[rev-vdW-DF2] transition state for B diffusion into Co/Si-terminated CoSi2(110), 1.2 B/nm², most stable surface site ↔ most stable subsurface site within the top 2.15 Å: signed vertical distance of B above the clean slab's top atoms = 0.15 angstrom, d_min(B–Co) = 1.89 angstrom, d_min(B–Si) = 1.96 angstrom, B Bader charge = -0.82 e